DFT results

PBE0-D3(BJ) gives the gas-phase reaction BiMe2(tBu) → BiMe2 + tBu a Bi-L bond length in the reactant (L = leaving ligand, bound through C) of 2.299 Å, a summed Wiberg-Mayer bond order to the departing ligand of 0.86, a relaxed force constant of the dissociating bond of 154 N/m, a Bader fragment charge of the leaving ligand before dissociation of -0.27 e and an electronic dissociation energy to unrelaxed fragments of 219 kJ mol⁻¹.